Computed values

formula, space group, system, functional, remark, result
ZrTi3O8, Cmmm, -0.8% biaxial strain in the (010) plane, PET-OMat-S (machine-learned potential), -, energy difference ΔE with respect to the unstrained lattice 2.580 meV atom⁻¹; average in-plane stress (tensile positive) -4.706 GPa
trigonal titanium molybdenum aluminum carbide TiMo3Al2C2, P3m1, -1% [0001] uniaxial strain, DFT (PBEsol), -, energy difference ΔE with respect to the unstrained lattice 1.155 meV atom⁻¹; uniaxial tensile stress (negative in compression) -2.609 GPa
tetragonal barium platinum sulfide BaPt2S3, P4_12_12, -0.8% (001) biaxial strain, DFT (PBE), -, energy difference ΔE with respect to the unstrained lattice 1.011 meV atom⁻¹; average in-plane stress (tensile positive) -0.724 GPa
Zn2SSe, R3m, +2.25% uniaxial strain along [1-100], PET-OMAD-S+D3(BJ) (machine-learned potential), -, energy difference ΔE with respect to the unstrained lattice 2.815 meV atom⁻¹; uniaxial tensile stress (negative in compression) 1.994 GPa
Na3As-type Rb3As, -, +2% (0001) biaxial strain, PBE+D4, -, energy difference ΔE with respect to the unstrained lattice 3.034 meV atom⁻¹; average in-plane stress (tensile positive) 0.487 GPa
ZnCdO2, Cm, +2% biaxial strain in the (010) plane, DFT (PBE), doubtful, energy difference ΔE with respect to the unstrained lattice 4.931 meV atom⁻¹
ZnFeNiO4, Imma, "+1% biaxial strain in the (100) plane, other dimensions held", CHGNet 0.3.0 (machine-learned potential), -, energy difference ΔE with respect to the unstrained lattice 1.404 meV atom⁻¹; average in-plane stress (tensile positive) 2.116 GPa
monoclinic ordered Sn0.25Ge0.25Si0.5O2, Pm, -0.75% (100) biaxial strain, SevenNet-l3i5 (machine-learned potential), -, energy difference ΔE with respect to the unstrained lattice 1.405 meV atom⁻¹; average in-plane stress (tensile positive) -3.194 GPa